Calculated properties

We ran r²SCAN-D4/SMD//B3LYP-D4 on H$_3$PO$_4$-mediated Ge–O bond scission in the GeO$_2$ model cluster GeF$_3$-OGe(OH)$_3$ in water (microsolvated by 3 extra waters, 1 mol/L etchant, associative route, not the most favorable path found) (remark: this method missed its lab check; rough, as a constrained structure stands in for a saddle) and found that its Gibbs free energy barrier at 25 °C (largest rise from the reactants or any preceding minimum) is 47.6 kJ mol⁻¹.
We ran LC-ωPBE-D3(BJ)/SMD//B3LYP-D4 on the aqueous cleavage of the Ge-Si bond of Ge(SiH3)(OH)2-SiH3 (a cluster model of SiGe) by water (helped by HF) (3 further explicit waters, etchant at 1 mol/L, an alternative to the lowest path found, direct path with no adduct) (remark: this method missed its lab check; ωB97M-V's barriers for Ge and SiGe are far above those from measured etch rates) and found that its Gibbs free energy barrier at 25 °C (largest rise from the reactants or any preceding minimum) is 176.3 kJ mol⁻¹.
We ran ωB97M-V/SMD//B3LYP-D4 on Si–O bond scission in aqueous Si(OSiH$_3$)$_2$(OH)-OSiH$_3$, a molecular model of SiO$_2$, by H2O with the aid of HF (microsolvated by 3 extra waters, 1 mol/L etchant, associative route, not the most favorable path found) (remark: this method missed its lab check) and found that its Gibbs free energy barrier at 25 °C (largest rise from the reactants or any preceding minimum) is 88.6 kJ mol⁻¹.
We ran r²SCAN-D4/SMD//B3LYP-D4 on the aqueous cleavage of the Si-O bond of SiF3-OSiH3 (a cluster model of SiO2) by water (helped by ethylenediamine) (3 further explicit waters, etchant at 1 mol/L, a second alternative to the lowest path found, associative path) (remark: this method missed its lab check; rough, as a constrained structure stands in for a saddle) and found that its Gibbs free energy barrier at 25 °C (largest rise from the reactants or any preceding minimum) is 47.6 kJ mol⁻¹.
We ran r²SCAN-D4/SMD//B3LYP-D4 on H$_3$O⁺-assisted cleavage of the Ge–N bond in Ge(OH)$_3$-NHGe(OH)$_3$ (a model cluster for the oxidized germanium nitride surface) by HF in water (associative mechanism, 3 additional explicit waters, preformed etchant complex at 1 mol/L) (remark: this method missed its lab check) and found that its Gibbs free energy barrier at 25 °C (largest rise from the reactants or any preceding minimum) is 33.1 kJ mol⁻¹ and its log10 of the per-bond transition state theory rate in s⁻¹ at 25 °C with 1 M preformed etchant complex is 7.0.
We ran ωB97M-V/C-PCM//B3LYP-D4 on the aqueous oxidation of the Si-Si bond of Si(SiH3)(OH)2-SiH3 (a cluster model of silicon) by H2O2 with HCl (3 further explicit waters, etchant at 1 mol/L, its parts already together, multistep oxidation) (remark: this method missed its lab check) and found that its Gibbs free energy barrier at 25 °C (largest rise from the reactants or any preceding minimum) is 84.7 kJ mol⁻¹ and its log10 of the per-bond transition state theory rate in s⁻¹ at 25 °C with 1 M preformed etchant complex is -2.0.
When the aqueous cleavage of the Hf-O bond of Hf(OH)3-OHf(OH)3 (a cluster model of HfO2) by oxalic acid (pathway with the entering group first bound to the metal, at 1 M etchant with 3 more explicit waters) is calculated with LC-ωPBE-D3(BJ)/SMD//B3LYP-D4 (remark: this method missed its lab check; rough, as its top isn't a saddle; the metal has fewer neighbors than in many solids, so may react far more easily than its film; the metal may hold too few waters; ωB97M-V's barriers on metals are below measured ones; forms with a further bridge, which can be much lower, were left out), the Gibbs free energy barrier at 25 °C (largest rise from the reactants or any preceding minimum) is 67.8 kJ mol⁻¹ and the log10 of the reaction rate per bond in 1/s from the Eyring equation at 25 °C with 1 M etchant is 0.9.
We ran ωB97M-V/C-PCM//B3LYP-D4 on the aqueous cleavage of the Ge-Ge bond of Ge(GeH3)(OH)2-GeH3 (a cluster model of germanium) by water (helped by F⁻) (reactants plus 3 explicit H2O, etchant conc. 1 M, direct non-adduct route) (remark: this method missed its lab check; ωB97M-V's barriers for Ge and SiGe are far above those from measured etch rates) and found that its Gibbs free energy barrier at 25 °C (largest rise from the reactants or any preceding minimum) is 107.1 kJ mol⁻¹ and its log10 of the reaction rate per bond in 1/s from the Eyring equation at 25 °C with 1 M etchant is -6.0.
We ran PBE0-D3(BJ)/SMD//B3LYP-D4 on the aqueous reaction Si(NH$_2$)$_2$F-NHSiH$_3$ + HF + HCl (Si–N cleavage, silicon nitride cluster model) (associative mechanism, 3 additional explicit waters, preformed etchant complex at 1 mol/L) (remark: this method missed its lab check; probably overstates the barrier, as another protonated group would leave first; ωB97M-V's Si-N barriers are far below those from measured etch rates) and found that its Gibbs free energy barrier at 25 °C (largest rise from the reactants or any preceding minimum) is 32.3 kJ mol⁻¹ and its log10 of the per-bond transition state theory rate in s⁻¹ at 25 °C with 1 M preformed etchant complex is 7.1.
When the aqueous Si(OSiH$_3$)$_2$F-OSiH$_3$ + H$_2$F$_3$⁻ reaction (Si–O cleavage, SiO$_2$ cluster model) (microsolvated by 3 extra waters, 1 mol/L etchant, associative route, not the most favorable path found) is calculated with LC-ωPBE-D3(BJ)/SMD//B3LYP-D4 (remark: this method missed its lab check), the Gibbs free energy barrier at 25 °C (largest rise from the reactants or any preceding minimum) is 59.2 kJ mol⁻¹.
When the aqueous cleavage of the Zn-O bond of Zn(OH)(H2O)2-OZn(OH)(H2O)2 (a cluster model of an oxide of In, Ga, Zn or Sn, such as IGZO or ITO) by NH2OH (by its O) (pathway with the entering group first bound to the metal, at 1 M etchant with 3 more explicit waters) is calculated with PBE0-D3(BJ)/SMD//B3LYP-D4 (remark: this method missed its lab check; the metal has fewer neighbors than in many solids, so may react far more easily than its film; the metal may hold too few waters; ωB97M-V's barriers on metals are below measured ones; forms with a further bridge, which can be much lower, were left out), the overall free-energy barrier ΔG‡ (25 °C, largest climb from the reactants or any earlier minimum, even an off-pathway one) is 45.2 kJ mol⁻¹ and the log10 of the reaction rate per bond in 1/s from the Eyring equation at 25 °C with 1 M etchant is 4.9.
When the aqueous reaction Si(OH)$_3$-OH + H$_3$O⁺ (acid hydrolysis of the Si-O bond) (microsolvated by 3 extra waters, 1 mol/L etchant, associative route, not the most favorable path found) is calculated with PBE0-D3(BJ)/SMD//B3LYP-D4 (remark: this method missed its lab check; probably too high, as the hydronium must stay beside the bond), the Gibbs free energy barrier at 25 °C (largest rise from the reactants or any preceding minimum) is 72.3 kJ mol⁻¹.
We ran ωB97M-V/C-PCM//B3LYP-D4 on HF-mediated Si–O bond scission in the SiO$_2$ model cluster Si(OSiH$_3$)F$_2$-OSiH$_3$ in water (extra explicit waters: 4, etchant: 1 M, mechanism: associative) (remark: this method missed its lab check) and found that its Gibbs free energy barrier at 25 °C (largest rise from the reactants or any preceding minimum) is 58.4 kJ mol⁻¹ and its log10 of the reaction rate per bond in 1/s from the Eyring equation at 25 °C with 1 M etchant is 2.6.
When Si-Ge bond oxidation in an aqueous medium with ClO⁻ as the oxidant (SiGe represented by a Si(GeH$_3$)(OH)$_2$-GeH$_3$ cluster) (3 additional explicit water molecules, 1 M etchant, stepwise oxidation) is calculated with PBE0-D3(BJ)/SMD//B3LYP-D4 (remark: this method missed its lab check; ωB97M-V's barriers for Ge and SiGe are far above those from measured etch rates), the Gibbs free energy barrier at 25 °C (largest rise from the reactants or any preceding minimum) is 45.0 kJ mol⁻¹ and the log10 of the reaction rate per bond in 1/s from the Eyring equation at 25 °C with 1 M etchant is 4.9.
When the aqueous cleavage of the Si-N bond of SiCl(OH)2-NHSiH3 (a cluster model of nitride with leftover Cl) by H3PO4 (3 further explicit waters, etchant at 1 mol/L, associative path) is calculated with r²SCAN-D4/SMD//B3LYP-D4 (remark: this method missed its lab check; ωB97M-V's Si-N barriers are far below those from measured etch rates), the Gibbs free energy barrier at 25 °C (largest rise from the reactants or any preceding minimum) is 38.5 kJ mol⁻¹ and the log10 of the reaction rate per bond in 1/s from the Eyring equation at 25 °C with 1 M etchant is 6.1.
We ran PBE0-D3(BJ)/SMD//B3LYP-D4 on the aqueous cleavage of the Si-O bond of SiF3-OSi(OH)2F (a cluster model of SiO2) by HF2⁻ (3 further explicit waters, etchant at 1 mol/L, associative path) (remark: this method missed its lab check) and found that its Gibbs free energy barrier at 25 °C (largest rise from the reactants or any preceding minimum) is 29.3 kJ mol⁻¹ and its log10 of the reaction rate per bond in 1/s from the Eyring equation at 25 °C with 1 M etchant is 7.7.
When the aqueous oxidation of the Si-Si bond of SiH2(SiH3)-SiH3 (a cluster model of silicon) by H2O2 with F⁻ (3 further explicit waters, etchant at 1 mol/L, its parts already together, multistep oxidation) is calculated with PBE0-D3(BJ)/SMD//B3LYP-D4 (remark: this method missed its lab check), the Gibbs free energy barrier at 25 °C (largest rise from the reactants or any preceding minimum) is 92.5 kJ mol⁻¹ and the log10 of the per-bond transition state theory rate in s⁻¹ at 25 °C with 1 M preformed etchant complex is -3.4.
We ran PBE0-D3(BJ)/SMD//B3LYP-D4 on the aqueous cleavage of the Si-O bond of Si(OSiH3)2(CH3)-OSiH3 (a cluster model of a low-k organosilicate) by NH2O⁻ (3 further explicit waters, etchant at 1 mol/L, associative path) (remark: this method missed its lab check) and found that its Gibbs free energy barrier at 25 °C (largest rise from the reactants or any preceding minimum) is 57.4 kJ mol⁻¹ and its log10 of the reaction rate per bond in 1/s from the Eyring equation at 25 °C with 1 M etchant is 2.7.
We ran ωB97M-V/C-PCM//B3LYP-D4 on the aqueous Si(OH)F$_2$-CH$_2$SiH$_3$ + H2O reaction (Si–C cleavage, cluster model of SiC or SiCO) (competing associative path, not the lowest found, 3 extra explicit waters, pure water) (remark: this method missed its lab check) and found that its Gibbs free energy barrier at 25 °C (largest rise from the reactants or any preceding minimum) is 167.3 kJ mol⁻¹.
When the aqueous cleavage of the B-O bond of B(OH)2-OSi(OH)3 (a cluster model of borosilicate glass) by NH2OH (by its O) (3 further explicit waters, etchant at 1 mol/L, associative path) is calculated with ωB97M-V/SMD//B3LYP-D4 (remark: this method missed its lab check), the Gibbs free energy barrier at 25 °C (largest rise from the reactants or any preceding minimum) is 49.6 kJ mol⁻¹, the log10 of the reaction rate per bond in 1/s from the Eyring equation at 25 °C with 1 M etchant is 4.1 and the Eyring log(k$_2$/M⁻¹ s⁻¹) per bond at 25 °C and infinite dilution is 4.1.
We ran r²SCAN-D4/SMD//B3LYP-D4 on Si–O bond cleavage by aqueous OH⁻ at SiF$_2$-O in the SiF$_2$O(SiH$_2$O) ring (a cluster model of strained SiO$_2$) (extra explicit waters: 3, etchant: 1 M, mechanism: associative) (remark: this method missed its lab check; rough, as its top isn't a saddle) and found that its Gibbs free energy barrier at 25 °C (largest rise from the reactants or any preceding minimum) is 33.0 kJ mol⁻¹ and its log10 of the reaction rate per bond in 1/s from the Eyring equation at 25 °C with 1 M etchant is 7.0.
We ran ωB97M-V/C-PCM//B3LYP-D4 on the aqueous oxidation of the Si-Ge bond of Si(GeH3)2(OH)-GeH3 (a cluster model of SiGe) by HO2⁻ (3 further explicit waters, etchant at 1 mol/L, multistep oxidation) (remark: this method missed its lab check; ωB97M-V's barriers for Ge and SiGe are far above those from measured etch rates) and found that its Gibbs free energy barrier at 25 °C (largest rise from the reactants or any preceding minimum) is 34.1 kJ mol⁻¹ and its log10 of the reaction rate per bond in 1/s from the Eyring equation at 25 °C with 1 M etchant is 6.8.
We ran ωB97M-V/SMD//B3LYP-D4 on Si–H bond scission by HF$_2$⁻(aq) in the Si(OSiH$_3$)$_2$(SiH$_3$)–H cluster representing the native oxide of Si (microsolvated by 3 extra waters, 1 mol/L etchant, associative route, not the most favorable path found) (remark: this method missed its lab check; rough, as a constrained structure stands in for a saddle) and found that its Gibbs free energy barrier at 25 °C (largest rise from the reactants or any preceding minimum) is 94.9 kJ mol⁻¹.
When the aqueous cleavage of the Ge-Si bond of GeH(OH)2-SiH3 (a cluster model of SiGe) by F⁻ (3 further explicit waters, etchant at 1 mol/L, an alternative to the lowest path found, direct path with no adduct) is calculated with r²SCAN-D4/SMD//B3LYP-D4 (remark: this method missed its lab check; ωB97M-V's barriers for Ge and SiGe are far above those from measured etch rates), the Gibbs free energy barrier at 25 °C (largest rise from the reactants or any preceding minimum) is 126.8 kJ mol⁻¹.